{"compound": "ZrSnS4", "space_group": "P2/m, no. 10", "method": "PET-OMat-S+D3(BJ) (machine-learned potential)", "Hill shear modulus [GPa]": 22.75, "aggregate Young's modulus Y (VRH) [GPa]": 57.35}
{"compound": "Tl4O3", "space_group": "P21/m", "system": "sheet, 1 layer", "method": "rev-vdW-DF2", "remark": "doubtful", "hole effective mass (harmonic mean over directions) [m0]": 0.413}
{"compound": "CdZn2Te3", "space_group": "I-4m2, no. 119", "method": "HSE06@PBE", "theoretical band gap [eV]": 1.9}
{"compound": "In2AlPSb2", "space_group": "Imm2", "system": "(010) surface, 6.6 Å film", "method": "MACE-MPA-0 (machine-learned potential)", "E_surf [J m-2]": 0.5}
{"compound": "α-aluminum(001) slab", "system": "10.0 Å film", "method": "MEAM (force field)", "E_surf [J m-2]": 0.8, "lab value": "Al (fcc, Fm-3m): mean surface energy 1.1 J/m²"}
{"compound": "AlBNSb", "space_group": "P3m1, no. 156", "method": "DFT-r2SCAN", "a-axis lattice constant [Å]": 3.411, "cell parameter along the c axis [Å]": 5.764, "density ρ [g/cc]": 4.960, "nearest-neighbor distance averaged over all atoms [Å]": 1.857, "shortest interatomic distance [Å]": 1.596}
{"compound": "potassium triselenide(110) slab", "space_group": "Cmc21, no. 36", "system": "17.9 Å film", "method": "DFT-PBE", "remark": "doubtful: it includes the strain energy of another functional's geometry", "E_surf [J m-2]": 0.1}
{"compound": "Bi2Sb4Te9", "space_group": "Cm, no. 8", "system": "two-dimensional crystal, 2 layers", "method": "PBE+D3(BJ)", "remark": "doubtful", "ionisation energy [eV]": 4.8}
{"compound": "sinoite (disilicon dinitride oxide)", "system": "(110) slab, 14.0 Å film", "method": "PBE+D3(BJ)", "E_vac − E_CBM [eV]": 2.7}
{"compound": "Mg2Cd(001) slab", "space_group": "Cmcm, no. 63", "system": "12.6 Å film", "method": "DFT-PBE", "nearest-neighbor distance averaged over all atoms [Å]": 3.078, "film thickness (nucleus to nucleus) [Å]": 10.55, "shortest interatomic distance [Å]": 3.045}
{"compound": "Ni3Sn3Bi", "space_group": "Cm", "method": "DFT-PBEsol", "min. optical phonon freq. at Γ (imag. as negative) [cm⁻¹]": 84.60}
{"compound": "InGa3S4", "space_group": "P3m1", "system": "neutral S vacancy (site 4 of 4), 32-atom cell", "method": "r2SCAN+D3(BJ)", "theoretical widest gap in the density of states around EF [eV]": 0.624, "theoretical electronic gap between occupied and empty levels [eV]": 0.624}